solid Al(C2H6Se)Cl3 (C2H6Se has SMILES C[Se]C), molecular crystal, space group Pbcm, 4 formula units per primitive cell / r2SCAN-D4//rev-vdW-DF2 (remark: the same calculation in rev-vdW-DF2 missed its lab check on differences between like compounds; melting and decomposition are ignored; this method overstates metal-organics' vapor pressures, on average over tenfold) / vapour pressure at 25 °C expressed as log₁₀(p/Pa) 1.3 / vapour pressure at 75 °C expressed as log₁₀(p/Pa) 3.3 / vapour pressure at 125 °C expressed as log₁₀(p/Pa) 4.9 / temperature giving 1 Torr saturation vapor pressure over the solid 317 K
Pca2_1 ZrO$_2$ (111) slab in vacuum (5 cation layers), polar axis: c, substitution: 3 O → 2 N, substitutions per face per cell: 1, cell area: 46 Å² / LDA on r2SCAN+rVV10 geometries (remark: not checked against measurements; includes the effect of the field from its faces' net charge; it may have no barrier to the lower form; only metastable) / slab excess energy over the bulk crystal and isolated NH$_3$ and H$_2$O at 0 K, divided by the combined area of both faces 3.332 J/m² / E − E$_{ref}$ (ref.: bulk monoclinic P21/c with isolated NH$_3$ and H$_2$O at 0 K) 991.8 meV per cation / energy to replace 3 O of the bare film with 2 N, using NH$_3$ and producing H$_2$O (negative if favored) 5.136 eV
Pd at the Σ13 (510)[001] symmetric tilt grain boundary in bcc Mo, solute coverage of one atom per 0.76 nm² / DFT-PBEsol (remark: the same calculation in r2SCAN missed its lab check) / segregation energy at the most stable site, relative to a substitutional site in bulk Mo (negative = favorable segregation) -0.91 eV
hexagonal La$_2$O$_3$ in P$\bar{3}$m1, F interstitial defect (F$_{\mathrm{i}}$) / r2SCAN with HSE06 band edges (remark: a lower state may be missing; the guest may have taken a host atom's site) / max. stable charge state q 1 e
a-InGaZnO$_4$ model prepared by cooling at 270 K/ps, Zn atom (bonded to 5 O; 3.33 Å from the defect) at an O vacancy holding one H (charge -1; as H on metal; the missing O was bonded to 1 In, 1 Ga and 2 Zn; nearest metals Zn at 1.7 Å, Zn at 1.8 Å, Ga at 1.8 Å, In at 2.6 Å and Zn at 3.3 Å) / LAK on r2SCAN geometries (remark: such values missed their lab check; a learned potential made the glass; it may ionize in a larger cell; metals trap two of the electrons, and in HSE06 such forms are almost never as stable as charge +1) / C_Q (e²qQ/h) of ⁶⁷Zn 19.8 MHz
single Ru adatom on the W(211) surface / transition-state theory on RPBE with PBEsol's prefactor (remark: the same calculation in r2SCAN+rVV10 missed its lab check on barriers; the prefactor is assumed, and may be tenfold off) / exchange frequency per pathway with a surface atom at 25 °C 1.1e-18 s⁻¹ / exchange frequency per pathway with a surface atom at 100 °C 1.4e-12 s⁻¹ / exchange frequency per pathway with a surface atom at 250 °C 1.3e-05 s⁻¹ / exchange frequency per pathway with a surface atom at 400 °C 0.092 s⁻¹
surface reaction CH$_3$CH$_2$CH$_3$_ads → CH$_3$CH$_2$CH$_2$_ads + H_ads on IrAl(110), Al/Ir termination / r2SCAN+rVV10//rev-vdW-DF2 (remark: not checked against measurements) / energy of reaction with all species adsorbed separately -0.14 eV
corundum (Al$_2$O$_3$), Os atom occupying an Al lattice site (Os$_{\mathrm{Al}}$), net magnetization 2 μB (q = +1), 1 μB (q = 0) / HISS (remark: such values missed their lab check) / vertical emission energy for radiative electron capture at charge state +1 4.27 eV / E$_{opt}$ (vertical), electron photoionization to the conduction band from charge 0 6.48 eV / vertical transition energy for radiative hole capture, initial charge state 0 2.96 eV / vertical photoionisation energy for hole release from charge state +1 5.18 eV
gas-phase dissociative ionization e⁻ + SnMe2Br2 → SnMe2Br⁺ + Br + 2 e⁻ / PBE0-D3(BJ)//ωB97X-D3(BJ) (remark: not checked against measurements) / minimum energy thermochemically required for the reaction at 0 K 10.35 eV
interstitial O at the Σ5 (210)[001] symmetric tilt grain boundary in CsCl-type RuAl, most stable site, one solute atom per 1.19 nm² / DFT-r2SCAN / r$_{min}$(O–Al) measured from the solute 1.77 Å / r$_{min}$(O–Ru) measured from the solute 2.19 Å / Voronoi cell volume of the O solute 10.0 Å3
interstitial H in the Si$_3$N$_4$/Si(001) interface region, 1.0 Å into Si from interface 1, 1 N bond(s) at q = +1, 1 Si bond(s) at q = -1 / DFT-HSE06 (remark: one site in one model; a metastable level; this method missed its lab check; includes rebonding) / ΔQ = (Σ m$_i$ ΔR_i²)^½ between charge states 0 and -1 7.4 amu^½ Å
amorphous Ga-Zn oxide (Ga:Zn = 1:5), Zn atom (neighbours O at 1.90, 1.94, 2.04 and 2.16 Å; nearest metal Zn at 3.15 Å; 5.84 Å from the defect) at an O vacancy holding one H (charge 0; as H on metal; the missing O was bonded to 5 Zn; nearest metals Zn at 2.0 Å, Zn at 2.2 Å, Zn at 2.2 Å, Zn at 2.4 Å and Zn at 2.4 Å) / LAK on r2SCAN geometries (remark: not checked against measurements; a learned potential made the glass; it may ionize in a larger cell; the isotropic part lacks core polarization; this form is never the stable one in HSE06) / isotropic HFCC of ⁶⁷Zn 20.5 MHz / smallest-magnitude principal value of the ⁶⁷Zn hyperfine tensor 19.8 MHz / principal value of A(⁶⁷Zn) with the second-largest magnitude 20.1 MHz / largest-magnitude principal component of the zinc-67 hyperfine interaction 21.6 MHz
the reaction SiBrCl3* → SiBrCl2* + Cl* on Si-terminated C54-TiSi2(111) / RPBE//rev-vdW-DF2 / energy of the activated complex relative to the reactant in the gas phase 1.11 eV
gas-phase dissociation InMe2Br⁻ → InMe2⁻ + Br / ωB97M-V//ωB97X-D3(BJ) (remark: not checked against measurements) / fragmentation energy at 0 K 3.41 eV
rutile modification of TiO$_2$, (101)-oriented film strained by 25% of its lattice mismatch with IrO$_2$, P21/c phase / DD-PBE0 on r2SCAN+rVV10 geometries (remark: not checked against measurements) / theoretical electronic band gap 3.0 eV
one Bi adatom on unsupported graphene with a divacancy whose 4 edge carbons are replaced in alternation by N and O / r2SCAN+rVV10 (remark: this method missed its lab check; may not be converged) / binding energy at the global-minimum site with respect to the free atom, positive if bound 0.36 eV / formation energy at the most stable site, referenced to bulk Bi 2.19 eV / energy at the global minimum site vs. adatom on the pristine sheet -0.18 eV
p(2×2) asymmetric-dimer reconstruction of clean Si(100), Cl atom (bonded to Si of the surface) of reacted SiH2Cl2 (split into ClH2Si (on Si) and Cl (on Si)), coverage = 0.85/nm2 / r2SCAN ΔSCF on r2SCAN+rVV10 geometries (remark: its lab check passed, but had no case like this; other products may be lower) / Cl 2p3/2 XPS binding energy referred to the vacuum level of the surface before adsorption and calibrated to a single measured peak 204.06 eV
H$_3$O⁺-mediated hydrolysis of the Si–C bond of the SiC or SiCO model cluster Si(OH)$_3$-CH$_2$SiH$_3$ in water, 1 further explicit water, etchant at 1 mol/L, dissociative path / DLPNO-CCSD(T)/CBS//B3LYP-D4 plus ωB97M-V/SMD solvation (remark: this method missed its lab check; the change with temperature is unreliable; with so few waters the separated reactants lie too high, so the etchant seems too reactive) / log10 k (Eyring, per bond, k in s⁻¹, 80 °C, 1 M etchant) -11.6 / log10 k (Eyring, per bond, k in s⁻¹, 160 °C, 1 M etchant) -8.5
4H-SiC in P6$_3$mc, O interstitial defect complexed with an As atom occupying a Si lattice site (O$_{\mathrm{i}}$–As$_{\mathrm{Si}}$), 4H polytype, charge 0, spin 1/2, on the quasi-cubic site of Si, about C1 symmetry, nucleus: C with 4 Si at 1.89 Å, 3.51 Å from the atom with the most spin / DD-PBE0 on HSE06 geometries (remark: this charge is never the stable one; probably depends on the cell's size) / isotropic ¹³C hyperfine coupling constant 33.8 MHz / dipolar ¹³C hyperfine coupling constant T (A∥ = a$_{iso}$ + 2T) -0.05 MHz / net spin within the atom's Voronoi cell 0.006 electrons
gas-phase reaction MnBr3 → MnBr2 + Br / PBE0-D3(BJ) / bond dissociation enthalpy, ΔH_298 121.5 kJ mol⁻¹ / ΔrS(298 K, 1 bar) 105 J/(mol K)
single Cu adatom on monolayer MoS2 under 1.5% of biaxial tension / transition-state theory on r2SCAN+rVV10 (remark: this method missed its lab check on barriers) / surface-diffusion hop rate per path, lowest-barrier direction, 25 °C 3.4e+06 s⁻¹ / surface-diffusion hop rate per path, lowest-barrier direction, 100 °C 5.7e+07 s⁻¹ / surface-diffusion hop rate per path, lowest-barrier direction, 250 °C 1.5e+09 s⁻¹ / surface-diffusion hop rate per path, lowest-barrier direction, 400 °C 8.7e+09 s⁻¹
SnCl4 adsorbed on Ru(0001), with a quarter layer of O in hcp hollows (2×2), coverage 0.99 per nm², reacted: split into SnCl3 (on O and Ru) and Cl (on Ru), 1 Sn-Cl bond opened / r2SCAN+rVV10 / nonlocal dispersion contribution to the adsorption energy -0.92 eV
HfSiO4 in I41/amd, Si on Hf's site, charge -1, spin 1/2, about C1 symmetry, nucleus: O with 1 Si at 1.61 Å and 1 Hf at 2.02 Å, 2.52 Å from the atom with the most spin / PBEsol on HSE06 geometries / isotropic ¹⁷O hyperfine constant A$_{iso}$ -19.4 MHz / oxygen-17 anisotropic hyperfine constant b, defined by A∥ = a + 2b -4.72 MHz / ¹⁷O quadrupole coupling constant -3.01 MHz / net spin within the atom's Voronoi cell 0.037 electrons
densified amorphous SiO2, one He atom, at one cell's lowest site, centred 3.02 Å from the nearest atom of the undisturbed glass, closest contact He to O 3.03 Å / PBE0-D3(BJ) on r2SCAN+rVV10 geometries (remark: not checked against measurements; the glass is a bond-switching model) / binding energy of the dissolved species in the host (free gas as zero, negative if bound) -0.05 eV
one Mn atom on free-standing pristine monolayer 1T-ZrS2 / RPBE on r2SCAN+rVV10 geometries (remark: not checked against measurements) / through-sheet diffusion barrier from where the atom lands 2.52 eV
gaseous nOctSH, name: 1-octanethiol / r2SCAN-D4//ωB97X-D3(BJ) / IE_ad 8.22 eV
free pair of neutral scandium and tungsten atoms, lowest state found, E(AB) − E(A) − E(B) / scalar-relativistic MP2 (remark: not checked against measurements) / pair interaction energy at an interatomic distance of 0.4 Å 4008.1 eV / pair interaction energy at an interatomic distance of 0.45 Å 2796.3 eV / pair interaction energy at an interatomic distance of 0.5 Å 2000.7 eV / pair interaction energy at an interatomic distance of 0.6 Å 1094.9 eV / pair interaction energy at an interatomic distance of 0.7 Å 628.5 eV / pair interaction energy at an interatomic distance of 0.8 Å 364.5 eV
intermediate in the aqueous cleavage of the Si-C bond of Si(OH)3-CH(SiH3)2 (a cluster model of SiC or SiCO) by water, 3 further explicit waters, in pure water, associative path; at this point: adduct / ωB97M-V/SMD//B3LYP-D4 / bond order (Wiberg) of the Si–C linkage to the departing fragment 0.70 / IAO net charge q(Si) of the central atom 1.77 e / q$_{IAO}$(leaving C) -1.29 e
HCl/F-covered AlN(0001), 3 F per 4 top Al, coverage 1.00 per nm², reacted: split into Cl (on Al) and H (on F), 1 Cl-H bond opened / HSE06-D3//r2SCAN+rVV10 (remark: not checked against measurements; the slab has an unscreened polarization field; other products may be lower) / adsorption energy with surface reaction, referenced to the gas-phase molecule (exothermic negative) -1.38 eV
P21/c ZrO$_2$ with 6.25% of the cations replaced by Nd, charge-balanced by O vacancies at 1.56% site concentration, epitaxial constraint: polar phase (001), biaxial strain +2%, orientation of lowest energy for this phase, 1 SQS, Zr$_{30}$Nd$_2$O$_{63}$ / r2SCAN+rVV10 (remark: not checked against measurements) / mean strain-clamped static permittivity, electronic plus ionic 20.2 / static permittivity normal to the film at fixed strain, with its long axis in the film's plane and its twofold axis in the film's plane 22.9 / mean high-frequency relative permittivity 4.81 / lowest principal static dielectric constant at constant strain 17.1 / median principal value of the static relative permittivity tensor, constant strain 20.5 / maximum principal value of the clamped static dielectric tensor (constant strain) 22.9
isolated slab with 6 metal-atom layers built from bulk P42/nmc HfO$_2$ in the (101) orientation, indexed with a = 3.6 Å, b = 3.6 Å, c = 5.2 Å, no adsorbates / r2SCAN+rVV10 (remark: the same calculation in HSE06 missed its lab check; the k-mesh can miss a band edge) / ionization energy (IE) from the bulk VBM to the mean vacuum level of the two faces 7.66 eV
dissociative electron ionisation of an isolated MoH$_2$Cl$_2$ molecule giving neutral MoH$_2$Cl, Cl⁺ and 2 outgoing electrons / CCSD(T)//ωB97X-D3(BJ) (remark: not checked against measurements) / minimum energy thermochemically required for the reaction at 0 K 16.87 eV